1. Mo₈P₅ (Pm, monoclinic), neutral molybdenum vacancy (site 3 of 8), 26-atom supercell, Mo-rich conditions: SG4 (remark: doubtful: it includes the strain energy of another functional's geometry) energy of formation 2.18 eV
2. TaInBaO₅ (C2/c, monoclinic), neutral barium vacancy, pure-element reservoirs, 32-atom supercell: hybrid DFT (HSE06) energy of formation 9.98 eV
3. Sn₄Ge₂STe₅ (P3m1, trigonal), neutral tin vacancy (site 1 of 4), pure-element reservoirs, 36-atom supercell: DFT (PBEsol) energy of formation 0.66 eV
4. GaNi₂Mg, (110) slab, about 8 Å thick, with aluminum in place of the outermost gallium: DFT (LDA) workfunction 4.15 eV